Computed values

* α-GeSe in Pnma, Re_Ge: r²SCAN+rVV10 (remark: this charge state isn't settled) distance between Re and its nearest neighbor Se in the +1 charge state 2.50 Å, Δr(Re) from the lattice site, q = +1 0.92 Å, distance between Re and its nearest neighbor Ge in the 0 charge state 2.49 Å, Δr(Re) from the lattice site, q = 0 1.00 Å, distance between Re and its nearest neighbor Ge in the -1 charge state 2.48 Å, Δr(Re) from the lattice site, q = -1 0.96 Å
* bare Ag(111), ordered monolayer of the thiol C11H25NS (R-SH → RS* + ½ H2, R = 11-aminoundecyl), 5.56 molecules per nm², 2 per cell: r²SCAN+rVV10 on rev-vdW-DF2 geometries (remark: not checked against measurements; without the metal adatoms that real thiolates bind) reaction energy per molecule relative to the uncoated surface and gas-phase molecules (negative = favorable) -1.79 eV